First-principles data

Q: What does HSE06+D3(BJ) give for ordered In0.5Ga0.5S0.25Te0.5Se0.25 in Pm, monoclinic?
A: The bulk modulus K is 31 GPa.